GGA-PBEsol gives the (11-20) surface of LiBiO3 [R-3c] (5.5 Å film) an electron affinity (EA) of 6.83 eV.

DFT-LDA gives an ordered Sn0.5Ge0.5N(010) slab [Ima2] (3.9 Å thick) an electron affinity (EA) of 4.25 eV.

GGA-PBEsol predicts that the (10-10) surface of 4H-SiC [P63mc] (10.7 Å film, hydrogen-capped) has an electron affinity (EA) of 2.53 eV.

GGA-PBEsol gives an Al6SbAs5(10-10) slab [P31m] (6.1 Å thick) an electron affinity (EA) of 4.55 eV.

GGA-PBEsol predicts that a sheet of GaSe has an electron affinity (EA) of 3.78 eV.

r²SCAN gives an YScN2(110) slab [P4/mmm] (4.7 Å thick) an electron affinity (EA) of 2.12 eV.

DFT-LDA predicts that a two-dimensional structure of ordered In0.5Ga0.5Se [Pm] (1 ML) has an electron affinity (EA) of 4.35 eV.

GGA-PBE gives the (001) surface of PdSeS [P21/c] (5.8 Å film) an electron affinity (EA) of 4.62 eV.

SCAN predicts that a (0001) film of Si3N4 (about 7 Å thick) has an electron affinity (EA) of 3.64 eV.

GGA-PBEsol gives the (001) surface of wolframite-type MgWO4 [P2/c] (10.0 Å film) an electron affinity (EA) of 4.08 eV.

PBE+D3(BJ) gives a two-dimensional structure of TiPI [P3m1] (1 ML) (remark: doubtful) an electron affinity (EA) of 3.79 eV.

r2SCAN+D4 predicts that the (11-20) surface of InF3 [R-3c] (5.4 Å film) has an electron affinity (EA) of 5.87 eV.